Computed values

PET-OMAD-S (machine-learned potential) run on Au12Ag3Cu (P4/mmm), neutral copper on the silver site (site 2 of 2), 32-atom supercell, elemental reference states finished: ΔE_f = 0.13 eV
DSH run on Fr2HCl (R-3m), barium replacing francium, 1 of 14 replaced (remark: doubtful) finished: cell spin magnetic moment = 1 μ_B
HSE12s+SOC run on LaIrSiN (P4/nmm), P substituting for N, 1 in 8 finished: DOS within ~0.4 eV of E_F = 0.219 states/eV per atom
MACE-MPA-0 (machine-learned potential) run on LaRu2AlO6 (010) surface (Pmn2_1), slab thickness = 11.1 Å finished: γ_surf = 0.72 J m⁻²
PBEsol run on Nb4GaC2P (P-6m2), neutral niobium self-interstitial, simulation box of 32 atoms finished: DOS within ~0.4 eV of E_F = 0.357 states/eV per atom
r2SCANh+SOC run on Hg5ZnS6 (P3m1), neutral sulfur vacancy (site 2 of 6), simulation box of 36 atoms finished: calculated widest DOS gap near the Fermi level E_F = 0.885 eV, calculated energy gap between occupied and unoccupied states = 0.885 eV
r2SCAN+SOC run on WMo8Pt3 (P2/m), neutral molybdenum vacancy (site 1 of 5), 24-atom supercell, elemental reference states (remark: doubtful: it includes the strain energy of another functional's geometry) finished: ΔE_f = 2.51 eV
HSE06 run on Sr2ZnWO6 (100) surface (I4/m), slab thickness = 11.1 Å finished: calculated band gap E_g = 4.04 eV